r2SCAN+rVV10 run on CuTlTe (P6_3/mmc) finished: calculated E_gap = 0.0 eV
GW (G0W0 from r2SCAN) run on ordered K0.5Na0.5AlS2 (P2_1), start: r²SCAN finished: calculated E_gap = 5.6 eV
HSE run on InTl2Br3 (P-3m1) finished: calculated E_gap = 2.0 eV
r2SCAN+rVV10 run on SnHgCs2S4 (Fddd) finished: calculated E_gap = 2.2 eV
r²SCAN run on Zr3HfC3N (R3m) finished: calculated E_gap = 0.0 eV
r2SCANh run on CuCaO2Br (P222_1) finished: calculated E_gap = 0.8 eV
HSE run on TiCu2Cl6 (R-3) finished: calculated E_gap = 1.9 eV
DD-r2SCANH with spin-orbit coupling run on AuI (P4_2/ncm) finished: calculated E_gap = 2.3 eV